When Ge4Pb2SiSn in Amm2 is calculated with GGA-PBE, the calculated density is 6.011 g/cm³, the ⟨dNN⟩ is 2.593 Å, the length of lattice vector a is 4.340 Å, the b lattice parameter is 8.693 Å, the c is 12.47 Å and the average distance from Si to its 4 nearest neighbors is 2.523 Å.

In the lab, ZrSiO4 (zircon, I41/amd) shows a density of 4.6 g/cm³ (298 K). When ZrSiO4 in C2 is calculated with GGA-PBEsol, the calculated density is 3.113 g/cm³, the ⟨dNN⟩ is 1.770 Å, the length of lattice vector a is 9.653 Å, the b lattice parameter is 4.176 Å, the c is 9.739 Å and the conventional-cell β is 94.98 °.

We ran GGA-PBE on Cu3Ir3Ni2Pt in P31m and found that its calculated density is 15.04 g/cm³, its ⟨dNN⟩ is 2.600 Å, its length of lattice vector a is 4.626 Å, its c is 6.431 Å, its average distance from Ni to its 12 nearest neighbors is 2.645 Å and its average distance from Pt to its 12 nearest neighbors is 2.656 Å.

When NbO8TaV2 in P-1 is calculated with GGA-PBE, the calculated density is 6.214 g/cm³, the ⟨dNN⟩ is 1.997 Å, the length of lattice vector a is 4.744 Å, the b lattice parameter is 5.595 Å, the c is 5.611 Å and the average distance from Nb to its 6 nearest neighbors is 2.003 Å.

We ran GGA-PBEsol on As3Au4Pb2Sb in Cm and found that its calculated density is 10.04 g/cm³, its ⟨dNN⟩ is 2.527 Å, its length of lattice vector a is 11.94 Å, its b lattice parameter is 3.542 Å, its c is 12.11 Å and its conventional-cell β is 91.18 °.

When D03 NbTi3 is calculated with GGA-PBE, the calculated density is 5.656 g/cm³, the ⟨dNN⟩ is 2.825 Å, the length of lattice vector a is 6.524 Å, the average distance from Nb to its 8 nearest neighbors is 2.825 Å and the average distance from Ti to its 8 nearest neighbors is 2.825 Å.

When Al5Cu2NbRh5Ti in P4mm is calculated with GGA-PBEsol, the calculated density is 8.034 g/cm³, the ⟨dNN⟩ is 2.571 Å, the length of lattice vector a is 2.921 Å, the c is 22.22 Å, the average distance from Ti to its 14 nearest neighbors is 2.809 Å and the average distance from Nb to its 14 nearest neighbors is 2.912 Å.

When Al7As2InP2Sb4 in Cm is calculated with GGA-PBEsol, the calculated density is 4.033 g/cm³, the ⟨dNN⟩ is 2.486 Å, the length of lattice vector a is 13.74 Å, the b lattice parameter is 8.319 Å, the c is 9.959 Å and the conventional-cell β is 133.5 °.

We ran GGA-PBE on Zr3C2N in Immm and found that its calculated density is 6.758 g/cm³, its ⟨dNN⟩ is 2.330 Å, its length of lattice vector a is 3.307 Å, its b lattice parameter is 4.668 Å, its c is 9.923 Å and its average distance from N to its 6 nearest neighbors is 2.341 Å.

We ran GGA-PBEsol on Al3Ga3N5P in P1 and found that its calculated density is 4.435 g/cm³, its ⟨dNN⟩ is 1.942 Å, its length of lattice vector a is 5.614 Å, its b lattice parameter is 5.627 Å, its c is 5.640 Å and its average distance from Ga to its 3 nearest neighbors is 1.971 Å.

When CdSSe2Te2Zn4 in Cm is calculated with GGA-PBE, the calculated density is 5.169 g/cm³, the ⟨dNN⟩ is 2.495 Å, the length of lattice vector a is 13.98 Å, the b lattice parameter is 4.206 Å, the c is 10.31 Å and the conventional-cell β is 119.8 °.

We ran GGA-PBEsol on BaSrTiNbO6 in F-43m and found that its calculated density is 6.013 g/cm³, its ⟨dNN⟩ is 2.156 Å, its length of lattice vector a is 7.990 Å, its average distance from Sr to its 12 nearest neighbors is 2.825 Å and its average distance from Ba to its 12 nearest neighbors is 2.825 Å.

We ran GGA-PBEsol on β-Zn2V2O7 in C2/m and found that its calculated density is 4.326 g/cm³, its ⟨dNN⟩ is 1.770 Å, its length of lattice vector a is 6.425 Å, its b lattice parameter is 8.508 Å, its c is 4.988 Å and its conventional-cell β is 104.0 °.

We ran GGA-PBE on C6Hf5Sn in P-62m and found that its calculated density is 9.995 g/cm³, its ⟨dNN⟩ is 2.219 Å, its length of lattice vector a is 6.685 Å, its c is 4.650 Å, its average distance from Sn to its 4 nearest neighbors is 2.286 Å and its average distance from Hf to its 4 nearest neighbors is 2.246 Å.

We ran GGA-PBEsol on RbCuTiPN in Pmm2 and found that its calculated density is 4.028 g/cm³, its ⟨dNN⟩ is 2.261 Å, its average distance from N to its 4 nearest neighbors is 2.067 Å and its average distance from P to its 4 nearest neighbors is 2.330 Å.

When ReS4Se4W3 in R3m is calculated with PBE+D3(BJ), the calculated density is 9.005 g/cm³, the ⟨dNN⟩ is 2.444 Å, the length of lattice vector a is 6.370 Å, the c is 18.61 Å, the average distance from W to its 6 nearest neighbors is 2.474 Å and the average distance from Re to its 6 nearest neighbors is 2.466 Å.